rutile GeO2 (space group P42/mnm), Mo on Ge's site, charge 0, spin 1, about D2h symmetry, nucleus: Mo with 6 O at 1.97 to 1.99 Å, part of the defect and with the most spin
functional: PBEsol on HSE06 geometries
∫(ρ↑ − ρ↓) dV over the atom's Voronoi cell: 1.463 electrons

hexagonal La2O3 (space group P-3m1), Zr on La's site next to a vacancy of O, charge +2, spin 1/2, on the O site with 4 La at a mean 2.39 Å, about C3v symmetry, nucleus: La with 7 O at 2.37 to 2.72 Å, 3.92 Å from the atom with the most spin, mean of 3 alike
functional: PBEsol on HSE06 geometries
∫(ρ↑ − ρ↓) dV over the atom's Voronoi cell: 0.003 electrons

m-HfO2, lanthanum substituting for hafnium paired with lithium in an interstitial position, charge +1, spin 1/2, about C1 symmetry, nucleus: Hf with 7 O at 2.03 to 2.73 Å and 1 Li at 2.58 Å, 2.73 Å from the atom with the most spin
functional: DD-PBE0 on HSE06 geometries
∫(ρ↑ − ρ↓) dV over the atom's Voronoi cell: -0.011 electrons

zinc-blende GaP (space group F-43m), Si on Ga's site next to a vacancy of P, charge +1, spin 1/2, about Cs symmetry, nucleus: P with 1 Si at 2.29 Å and 3 Ga at 2.39 Å, 2.29 Å from the atom with the most spin, mean of 2 alike
functional: PBEsol on HSE06 geometries
remark: this charge is never the stable one
∫(ρ↑ − ρ↓) dV over the atom's Voronoi cell: 0.049 electrons

zinc-blende GaAs, antisite gallium on the arsenic sublattice paired with nitrogen substituting for arsenic, charge -1, spin 1/2, about C1 symmetry, nucleus: Ga with 3 As at 2.44 to 2.48 Å and 1 Ga at 2.50 Å, 2.5 Å from the atom with the most spin
functional: HSE
∫(ρ↑ − ρ↓) dV over the atom's Voronoi cell: 0.189 electrons
integrated s spin density inside the atomic PAW sphere: 0.033 electrons
p-orbital spin population in the atom's PAW sphere: 0.137 electrons
d-projected spin magnetization within the atom's PAW sphere: 0.010 electrons

β-Si3N4, hafnium substituting for silicon paired with hafnium substituting for silicon, charge -1, spin 1/2, about C1 symmetry, nucleus: Si with 4 N at 1.64 to 1.74 Å, 3.1 Å from the atom with the most spin
functional: DD-PBE0 on HSE06 geometries
∫(ρ↑ − ρ↓) dV over the atom's Voronoi cell: 0.014 electrons

4H-SiC (space group P63mc), P on Si's site next to Ti on Si's site, 4H polytype, charge 0, spin 1/2, on the quasi-cubic site of Si and the quasi-cubic site of Si, about C1 symmetry, nucleus: Si with 4 C at 1.84 to 1.90 Å, 3.19 Å from the atom with the most spin
functional: PBEsol on HSE06 geometries
∫(ρ↑ − ρ↓) dV over the atom's Voronoi cell: 0.013 electrons

diamond cubic Si (space group Fd-3m, no. 227), carbon substitutional paired with an indium substitutional, charge 0, spin 1/2, about Cs symmetry, nucleus: Si with 4 Si at 2.34 to 2.36 Å, 2.34 Å from the atom with the most spin, mean of 2 alike
functional: DD-PBE0 on HSE06 geometries
remark: the cell is far too small for this state
∫(ρ↑ − ρ↓) dV over the atom's Voronoi cell: 0.024 electrons

cubic Y2O3 (space group Ia-3), F on O's site next to interstitial H, charge -1, spin 1/2, about C1 symmetry, nucleus: Y with 6 O at 2.24 to 2.38 Å, 3.66 Å from the atom with the most spin
functional: DD-PBE0 on HSE06 geometries
∫(ρ↑ − ρ↓) dV over the atom's Voronoi cell: 0.141 electrons

tetragonal HfSiO4 (space group I41/amd, no. 141), nickel substituting for hafnium, charge -1, spin 3/2, about Cs symmetry, nucleus: O with 1 Si at 1.63 Å, 1 Ni at 2.10 Å and 1 Hf at 2.21 Å, 2.1 Å from the atom with the most spin, mean of 2 alike
functional: r2SCAN on HSE06 geometries
∫(ρ↑ − ρ↓) dV over the atom's Voronoi cell: 0.100 electrons

zinc-blende SiGe (space group F-43m), Cr on Si's site, an ordered alloy, charge 0, spin 1, about Td symmetry, nucleus: Ge with 3 Si at 2.39 Å and 1 Cr at 2.48 Å, 2.48 Å from the atom with the most spin, mean of 4 alike
functional: HSE
remark: may be spin-contaminated
∫(ρ↑ − ρ↓) dV over the atom's Voronoi cell: -0.202 electrons
integrated s spin density inside the atomic PAW sphere: -0.024 electrons
p-orbital spin population in the atom's PAW sphere: -0.132 electrons
d-projected spin magnetization within the atom's PAW sphere: 0.007 electrons

rutile SnO2 (space group P42/mnm, no. 136), aluminum substituting for tin paired with niobium substituting for tin, charge +1, spin 1/2, about Cs symmetry, nucleus: Sn with 6 O at 2.03 to 2.25 Å, 2.25 Å from the atom with the most spin
functional: DD-PBE0 on HSE06 geometries
∫(ρ↑ − ρ↓) dV over the atom's Voronoi cell: -0.006 electrons

diamond-cubic Ge (space group Fd-3m), Al on Ge's site next to S on Ge's site, at the measured lattice, charge 0, spin 1/2, about C3v symmetry, nucleus: Ge with 4 Ge at 2.45 to 2.46 Å, 9.78 Å from the atom with the most spin, mean of 3 alike
functional: r2SCAN on HSE06 geometries
remark: the cell is far too small for this state; sensitive to the k-mesh
∫(ρ↑ − ρ↓) dV over the atom's Voronoi cell: 0.004 electrons

cubic BN, silicon substituting for boron paired with the nitrogen vacancy, charge -1, spin 1/2, about C1 symmetry, nucleus: N with 4 B at 1.55 to 1.58 Å, 1.55 Å from the atom with the most spin
functional: r2SCAN on HSE06 geometries
∫(ρ↑ − ρ↓) dV over the atom's Voronoi cell: 0.036 electrons

2H-AlN, carbon substituting for nitrogen paired with magnesium substituting for aluminum, charge -1, spin 1/2, about C3v symmetry, nucleus: C with 3 Al at 1.91 Å and 1 Mg at 2.16 Å, part of the defect and with the most spin
functional: r2SCAN on HSE06 geometries
∫(ρ↑ − ρ↓) dV over the atom's Voronoi cell: 0.670 electrons

monoclinic ZrO2 (space group P21/c, no. 14), ruthenium substituting for zirconium, charge +2, spin 1, about C1 symmetry, nucleus: Zr with 7 O at 2.04 to 2.27 Å, 3.45 Å from the atom with the most spin
functional: PBEsol on HSE06 geometries
remark: the ground state is unsure
∫(ρ↑ − ρ↓) dV over the atom's Voronoi cell: 0.004 electrons

alpha-Al2O3 (space group R-3c, no. 167), carbon substituting for oxygen paired with fluorine substituting for oxygen, charge +1, spin 1, about C1 symmetry, nucleus: Al with 5 O at 1.82 to 2.09 Å and 1 C at 2.10 Å, 2.1 Å from the atom with the most spin
functional: DD-PBE0 on HSE06 geometries
remark: the ground state is unsure
∫(ρ↑ − ρ↓) dV over the atom's Voronoi cell: 0.053 electrons

hafnium zirconium oxide HfZrO4 (space group Pc, no. 7), lanthanum substituting for hafnium paired with yttrium substituting for zirconium, polar orthorhombic phase, Hf and Zr in alternate (001) planes, charge -1, spin 1/2, about C1 symmetry, nucleus: La with 8 O at 2.22 to 3.07 Å, part of the defect, 4.71 Å from the atom with the most spin
functional: r2SCAN on HSE06 geometries
remark: this charge is never the stable one; the defect's images may have set the spin's place
∫(ρ↑ − ρ↓) dV over the atom's Voronoi cell: 0.011 electrons

β-Ga2O3 (space group C2/m), Fe on Ga's site, charge -1, spin 2, on the Ga site with 6 O at a mean 2.00 Å, about Cs symmetry, nucleus: Fe with 6 O at 2.01 to 2.22 Å, part of the defect and with the most spin
functional: r2SCAN on HSE06 geometries
∫(ρ↑ − ρ↓) dV over the atom's Voronoi cell: 3.705 electrons

wurtzite GaN, iron substituting for gallium paired with tin substituting for gallium, charge +1, spin 5/2, about Cs symmetry, nucleus: Sn with 4 N at 2.03 to 2.04 Å, part of the defect, 3.24 Å from the atom with the most spin
functional: DD-PBE0 on HSE06 geometries
∫(ρ↑ − ρ↓) dV over the atom's Voronoi cell: 0.008 electrons

zinc-blende InP, platinum substituting for indium, charge +1, spin 1, about Cs symmetry, nucleus: P with 1 Pt at 2.32 Å and 3 In at 2.61 to 2.64 Å, 2.32 Å from the atom with the most spin
functional: PBEsol on HSE06 geometries
remark: the ground state is unsure
∫(ρ↑ − ρ↓) dV over the atom's Voronoi cell: 0.102 electrons

wurtzite ZnO (space group P63mc, no. 186), silver substituting for zinc paired with aluminum substituting for zinc, charge +1, spin 1/2, about C1 symmetry, nucleus: Zn with 4 O at 1.96 to 1.98 Å, 3.15 Å from the atom with the most spin
functional: DD-PBE0 on HSE06 geometries
∫(ρ↑ − ρ↓) dV over the atom's Voronoi cell: 0.009 electrons

low quartz (SiO2), carbon substituting for oxygen paired with lithium in an interstitial position, charge 0, spin 1/2, about C1 symmetry, nucleus: Si with 3 O at 1.60 to 1.66 Å and 1 C at 1.86 Å, part of the defect, 1.86 Å from the atom with the most spin
functional: r2SCAN on HSE06 geometries
∫(ρ↑ − ρ↓) dV over the atom's Voronoi cell: 0.010 electrons

orthorhombic Si2N2O (space group Cmc21, no. 36), boron substituting for silicon paired with phosphorus substituting for silicon, charge +1, spin 1/2, about C1 symmetry, nucleus: Si with 1 O at 1.60 Å and 3 N at 1.70 to 1.81 Å, 1.81 Å from the atom with the most spin
functional: HSE
remark: not fully relaxed
∫(ρ↑ − ρ↓) dV over the atom's Voronoi cell: -0.003 electrons
integrated s spin density inside the atomic PAW sphere: -0.003 electrons
p-orbital spin population in the atom's PAW sphere: -0.009 electrons
d-projected spin magnetization within the atom's PAW sphere: 0.002 electrons